Calculated properties

| compound | symmetry | system | functional | remark | calculated band gap E_g [eV] | experiment |
|---|---|---|---|---|---|---|
| orthorhombic NH4Br | Imm2 | - | DFT-LDA | - | 4.12 | - |
| cubic Ga3BN4 | P-43m | - | BEEF-vdW | - | 2.38 | - |
| orthorhombic SrIr2Ge2 | Fmmm | - | DFT-LDA | - | 0.00 | - |
| tetragonal Hf2Mo | I4/mmm | constrained to the Nb2Mo lattice | HSE06 hybrid DFT | - | 0.00 | - |
| trigonal Ti3S2Se4 | P3m1 | +0.5% (0001) biaxial strain | BEEF-vdW | - | 0.00 | - |
| trigonal Cs3RbNa2As2 | P3m1 | constrained to the Cs3RbNa2P2 lattice | HSE06 hybrid DFT | doubtful: it relaxed to a cell whose proportions differ from the given one's by over 8% | 0.63 | - |
| MnGaSn | I4mm | - | LAK | - | 0.00 | - |
| tetragonal Heusler Rh2FeSb | - | - | PBEsol+DMFT | - | 0.00 | - |
| Cu3Au-type Pt3In | - | - | HISS | - | 0.00 | band gap 0 eV (Cu3Au type, a metal, no gap) |
| tetragonal InSbO4 | I41/amd | constrained to the InPO4 lattice | DD-RSH-CAM | - | 4.93 | - |
| tetragonal Ba2ScO3F | P4/nmm | under uniaxial strain of -1.6% in the [001] direction | HSEsol | - | 5.10 | - |
| tetragonal SrHg3Ga | I4mm | constrained to the SrZn3Ga lattice | HSE12 | - | 0.00 | - |
| monoclinic Y3AsSe2 | C2/m | - | HSE12s | - | 0.00 | - |
| rhombohedral Mg2AsSbO6 | R-3 | - | EV93 | - | 2.09 | - |
| MgYSc2O | P4/mmm | - | HSEsol | - | 0.00 | - |
| FrGaO2 | I-42d | -2.4% biaxial strain in the (001) plane | HSE06 hybrid DFT | - | 4.60 | - |